Calculated properties

Crystal; Case; Theory; Remark; Theoretical mean energy of the majority-spin Ge s level in the gap (above the valence band edge) [eV]; Theoretical bottom of the majority-spin Ge s level in the gap (above the valence band edge) [eV]; Theoretical top of the majority-spin Ge s level in the gap (above the valence band edge) [eV]; Filling of the majority-spin Ge s level in the gap [%]; Share on Ge of the majority-spin Ge s level in the gap [%]
Ge-substituted InAlP₂ (P-4m2, 6.25% of In atoms replaced, dopant density 6.8×10²⁰ cm⁻³); ordered alloy phase, periodic dopants in the neutral charge state, undoped r2SCAN lattice vectors, spin-orbit effects omitted; LAK on r²SCAN geometries; not checked against measurements; 1.84; 1.72; 1.90; 100; 28